First-principles data

Within DFT-r2SCAN, Ca5B3O9F (Cm, #8) (under 8 GPa) is found to have a softest optical mode frequency at q = 0 (negative if unstable) of -31.56 cm⁻¹, a mean electronic dielectric constant ε∞ of 2.853 and a n_avg (long-wavelength limit, mean over directions) of 1.689.